First-principles data

r2SCAN run on TaGaSi in P3212 finished: density of states within about 0.2 eV of the Fermi level = 0.353 states/eV per atom
BLYP run on SrZnAl₂As in P3m1, #156 finished: density of states within about 0.2 eV of the Fermi level = 0.275 states/eV per atom
PBEsol run on PdB in Pnma, #62 finished: density of states within about 0.2 eV of the Fermi level = 0.388 states/eV per atom
PBE+SOC run on Cu₆InBi in Pmm2, #25, +3.6% biaxial strain in the (001) plane, other dimensions held finished: density of states within about 0.2 eV of the Fermi level = 0.305 states/eV per atom
rSCAN run on CoNiCu₂ in P3m1, #156, -3% biaxial strain in the (0001) plane finished: density of states within about 0.2 eV of the Fermi level = 0.690 states/eV per atom, mean Fermi velocity = 4.270 10⁵ m/s, spin polarisation near the Fermi level = -56.90 %, largest spin moment on one atom = 1.946 μB
r2SCAN+rVV10 run on TaMoSe₂S₂, two-dimensional crystal finished: density of states within about 0.2 eV of the Fermi level = 0.439 states/eV per atom
PBEsol run on CoPd₂Ni in P2/m, #10 finished: density of states within about 0.2 eV of the Fermi level = 1.356 states/eV per atom, mean Fermi velocity = 2.480 10⁵ m/s, spin polarisation near the Fermi level = -76.94 %, largest spin moment on one atom = 1.934 μB, Drude plasma energy (mean over directions) = 6.089 eV, resistivity times mean free path, ρλ (mean over directions) = 6.181 10⁻¹⁶ Ω m²
PBE run on CoZnOS in P3m1, #156, +2.4% biaxial strain in the (0001) plane finished: density of states within about 0.2 eV of the Fermi level = 0.210 states/eV per atom, mean Fermi velocity = 1.364 10⁵ m/s, spin polarisation near the Fermi level = -91.32 %, largest spin moment on one atom = 2.599 μB
r2SCAN run on Ta2Nb2CN3 in I4/mmm, at 10 GPa finished: density of states within about 0.2 eV of the Fermi level = 0.431 states/eV per atom
WC run on rhombohedral LaFeO₃ in R3̄c, #167, no spin finished: density of states within about 0.2 eV of the Fermi level = 1.207 states/eV per atom
r2SCAN run on WS₃ in Pm3̄m, #221 finished: density of states within about 0.2 eV of the Fermi level = 0.601 states/eV per atom, mean Fermi velocity = 5.676 10⁵ m/s
PBEsol run on AgSbSe₂ in R3̄m, #166 finished: density of states within about 0.2 eV of the Fermi level = 0.153 states/eV per atom, mean Fermi velocity = 5.045 10⁵ m/s
PBEsol run on TiTaGe2Si2 in F222, +1.5% shear strain between [010] and [001] finished: density of states within about 0.2 eV of the Fermi level = 0.282 states/eV per atom, energy relative to the unstrained cell = 0.918 meV/atom, shear stress = 1.315 GPa
r2SCAN+rVV10 run on PbCdSe2 in Cm finished: density of states within about 0.2 eV of the Fermi level = 0.052 states/eV per atom
PBEsol run on PdCuAuGe in F4̄3m, #216, at 5 GPa finished: density of states within about 0.2 eV of the Fermi level = 0.302 states/eV per atom, mean Fermi velocity = 9.113 10⁵ m/s
PBE run on TaCrP₈ in C2, #5 finished: density of states within about 0.2 eV of the Fermi level = 0.257 states/eV per atom
LDA run on ZrWS₄ in P2/m, #10, at 1 GPa finished: density of states within about 0.2 eV of the Fermi level = 0.520 states/eV per atom
PBEsol run on TaNb₂P₃ in P6̄m2, #187 (remark: doubtful) finished: density of states within about 0.2 eV of the Fermi level = 0.210 states/eV per atom
LDA run on beta-Ti, at 10 GPa finished: density of states within about 0.2 eV of the Fermi level = 1.797 states/eV per atom, mean Fermi velocity = 3.603 10⁵ m/s
PBEsol run on Si₂VMo₂N₅ in R3m, #160, +0.75% uniaxial strain along [0001] finished: density of states within about 0.2 eV of the Fermi level = 0.423 states/eV per atom, energy relative to the unstrained cell = 0.884 meV/atom, uniaxial stress, positive in tension = 4.309 GPa
PBE run on IrCo3 in R-3m finished: density of states within about 0.2 eV of the Fermi level = 1.333 states/eV per atom, mean Fermi velocity = 2.770 10⁵ m/s, spin polarisation near the Fermi level = -38.09 %, largest spin moment on one atom = 1.747 μB
r2SCAN run on Zr₂CSi in Pmmn, #59, at 1.5 GPa finished: density of states within about 0.2 eV of the Fermi level = 0.225 states/eV per atom
LDA run on VMoSeTe₃ in P3m1, #156 (remark: doubtful) finished: density of states within about 0.2 eV of the Fermi level = 0.441 states/eV per atom, spin polarisation near the Fermi level = -5.62 %
PBEsol run on TaAg2 in I4/mmm, at 9 GPa finished: density of states within about 0.2 eV of the Fermi level = 0.629 states/eV per atom, mean Fermi velocity = 6.355 10⁵ m/s
PBEsol run on L11 CuNi (remark: doubtful) finished: density of states within about 0.2 eV of the Fermi level = 0.817 states/eV per atom
r2SCAN run on ordered Ta₀.₅Nb₀.₅WC₂ in P2/m, #10, +0.5% biaxial strain in the (100) plane finished: density of states within about 0.2 eV of the Fermi level = 0.397 states/eV per atom, energy relative to the unstrained cell = 0.973 meV/atom, mean in-plane stress, positive in tension = 2.961 GPa
PBE run on PtCu2Al in R-3m finished: density of states within about 0.2 eV of the Fermi level = 0.392 states/eV per atom, mean Fermi velocity = 6.322 10⁵ m/s, Drude plasma energy (mean over directions) = 6.606 eV, Drude plasma energy (in the basal plane) = 7.471 eV, Drude plasma energy (along c) = 4.394 eV, resistivity times mean free path, ρλ (mean over directions) = 8.856 10⁻¹⁶ Ω m²
PBEsol run on In₂NSb in R3m, #160 finished: density of states within about 0.2 eV of the Fermi level = 0.358 states/eV per atom
PBEsol run on LaMnO3 in R-3 (remark: not the ground state; doubtful) finished: density of states within about 0.2 eV of the Fermi level = 0.314 states/eV per atom, spin polarisation near the Fermi level = 87.81 %
PW91 run on SnHfGe₂ in P4̄m2, #115 (remark: doubtful) finished: density of states within about 0.2 eV of the Fermi level = 0.195 states/eV per atom
LAK run on Au₈S in F4̄3m, #216, at 2 GPa finished: density of states within about 0.2 eV of the Fermi level = 0.116 states/eV per atom
GFN1-xTB (tight binding) run on Si₅C₃ in Cm, #8, -2.4% biaxial strain in the (001) plane, other dimensions held finished: density of states within about 0.2 eV of the Fermi level = 0.057 states/eV per atom, energy relative to the unstrained cell = 18.77 meV/atom, mean in-plane stress, positive in tension = -9.371 GPa